DFT results

| formula | space group | functional | field gradient Vzz (Pt) [×10²¹ V/m²] | field gradient's asymmetry (Pt) |
|---|---|---|---|---|
| Pd3PtBi4 | Cm | r²SCAN | 5.51 | 0.83 |